DFT results

- beta-Ge3N4 (P63/m): LDA (remark: doubtful: it includes the strain energy of another functional's geometry) E_f -0.3 eV/atom; vs lab value: Ge3N4 (phase not stated): formation enthalpy -15.1 kcal/mol (298 K)
- Cu3BrI2 (Imm2): PET-OMAD-S (machine-learned potential) E_f -0.3 eV/atom
- scrutinyite-type SnO2: rSCAN (remark: doubtful: it includes the strain energy of another functional's geometry) E_f -1.9 eV/atom; vs lab value: SnO2 (rutile, P42/mnm): formation enthalpy -138.8 kcal/mol, or -2.006 eV/atom
- monoclinic In3GaN4 (Cm): LDA E_f -0.5 eV/atom
- RuCuAl4 (I422): GGA-PBEsol E_f -0.3 eV/atom
- tetragonal LaNiBP (P4/nmm): r²SCAN E_f -0.8 eV/atom
- monoclinic PbCdHgZn3Se6 (Cm): rev-vdW-DF2 (remark: doubtful: it includes the strain energy of another functional's geometry) E_f -0.5 eV/atom
- Mo2SSe3 (P2/m): PET-MAD-S 1.6+D3(BJ) (machine-learned potential) E_f -0.8 eV/atom
- orthorhombic Zr2TiSnN4Cl4 (Fmm2): PBE+rVV10L (remark: doubtful: it includes the strain energy of another functional's geometry) E_f -1.4 eV/atom
- monoclinic Hf4S4Te3Se (Cm): PBE+D3(BJ) E_f -1.3 eV/atom
- tetragonal NaAgCl2 (P4/mmm): r²SCAN (remark: doubtful: it includes the strain energy of another functional's geometry) E_f -1.4 eV/atom
- tetragonal TaAs (I41md): MACE-MPA-0+D3(BJ) (machine-learned potential) E_f -0.6 eV/atom
- alpha-quartz SiO2: LDA E_f -3.0 eV/atom; vs lab value: formation enthalpy -911 kJ/mol (α-quartz, 298 K)
- HfScGaAl (Imma): GGA-PBEsol (remark: doubtful: it includes the strain energy of another functional's geometry) E_f -0.4 eV/atom
- monoclinic SnGeSb4Te8 (Cm): PET-OMat-S (machine-learned potential) (remark: doubtful: it includes the strain energy of another functional's geometry) E_f -0.1 eV/atom
- monoclinic HfZrTi3MoN6 (Cm): PET-OMat-S (machine-learned potential) E_f -1.5 eV/atom